Computed values

formula; space group; system; theory; calculated smallest direct gap [eV]
rhombohedral rubidium hexafluorobromate (RbBrF₆); R3̄m, No. 166; (112̄0) surface, 7.8 Å film; HSE; 5.415
(100)-oriented orthorhombic Ag₃PTe₄ surface; Pmn2₁, No. 31; 4.3 Å film; HSE; 1.213